Simulation summary

r²SCAN+D4 run on AgAuSe (space group #70) finished: calculated band gap Eg = 0.00 eV
r²SCAN+rVV10 run on β-InSe (0001) finished: ionisation energy = 5.94 eV
r²SCAN run on GaO4Pd2V (space group #166) finished: bulk modulus K = 185 GPa
r²SCAN+rVV10 run on BrOP (1 0 3) (space group #19) (remark: perhaps lowered by a distortion) finished: E_surf = 0.12 J/m2